Computed values

When tetrakis(dimethylamido)hafnium adsorbed on a full inhibitor layer of (dimethylamino)trimethylsilane (bound by SiMe3(NMe2) → SiC3H9* + C2H6N*; 0.8 per nm²) on clean a-HfO2 surface (1.19 nm² surface unit cell) is calculated with optB88-vdW//r2SCAN+rVV10 (remark: not checked against measurements; one patch of a glass that a learned potential made), the molecular adsorption energy (negative if bound) is -1.94 eV.

We ran transition-state theory on r2SCAN+rVV10 on MoO2Cl2 adsorbed on a full inhibitor layer of octylphosphonic acid (bound by OctPO3H2 → PC8H18O3* + ½ H2; 5.0 per nm²), less one molecule per cell, on clean (100)-oriented TiN surface (1.78 nm² surface unit cell) (remark: not checked against measurements; its electronic state is in doubt; with estimated vibrations) and found that its Arrhenius activation energy of molecular desorption (400 °C) is 0.69 eV, its log10 of the prefactor of molecular desorption in s⁻¹ (400 °C) is 16.4, its log10 of the rate constant of molecular desorption in s⁻¹ (250 °C) is 9.7, its log10 of the rate constant of molecular desorption in s⁻¹ (400 °C) is 11.2 and its log10 of the rate constant of molecular desorption in s⁻¹ (550 °C) is 12.2.

We ran transition-state theory on rev-vdW-DF2//r2SCAN+rVV10 on tricarbonyl(trimethylenemethane)ruthenium adsorbed on a full inhibitor layer of benzenethiol (bound by PhSH → C6H5S* + ½ H2; 1.9 per nm²), less one molecule per cell, on clean Ru(0001) (1.57 nm² periodic slab, gas held at 10 Pa) (remark: not checked against measurements; with estimated vibrations) and found that its log10 of the equilibrium fractional coverage by the intact molecule, ignoring reactions (250 °C) is 0.0.

When the reaction HfCp(NMe2)3 → C11H22HfN3* + H* (by C-H scission; HfCp(NMe2)3 = (cyclopentadienyl)tris(dimethylamido)hafnium) at a full inhibitor layer of thiophene (bound by thiophene → C4H3S* + ½ H2; 4.7 per nm²), less one molecule per cell, on clean Cu(111) (1.48 nm² periodic slab, gas held at 10 Pa) is calculated with transition-state theory on r2SCAN+rVV10 (remark: not checked against measurements; a product has no bond to the surface, and might desorb; with estimated vibrations), the log10 of the reverse rate constant in s⁻¹ (250 °C) is 10.8.

When the reaction O-[C5H10F3Si]* + HfCl4 → O-HfCl3* + [C5H10F3Si]Cl at a full inhibitor layer of (dimethylamino)dimethyl(3,3,3-trifluoropropyl)silane (bound by SiMe2(C2H4CF3)(NMe2) + H* → SiC5H10F3* + C2H7N; 2.1 per nm²) on amorphous SiO2 with 4.1 OH per 100 Å² of surface (1.45 nm² periodic slab, gas held at 10 Pa) is calculated with transition-state theory on rev-vdW-DF2//r2SCAN+rVV10 (remark: not checked against measurements; one patch of a glass that a learned potential made; the slab has a lower form; with estimated vibrations), the log10 of the rate constant of the reaction from the adsorbed state in s⁻¹ (250 °C) is -6.5.

When WF6 adsorbed on a full inhibitor layer of acetylacetone (enol) (bound by Hacac → C5H7O2* + ½ H2; 2.7 per nm²) on bare W(110) (1.48 nm² cell, gas at 10 Pa) is calculated with transition-state theory on optB88-vdW//r2SCAN+rVV10 (remark: not checked against measurements; the adsorbed precursor is ionized, so this holds only at about one per cell; with estimated vibrations), the log10 of the equilibrium fractional coverage by the intact molecule, ignoring reactions (400 °C) is -6.3.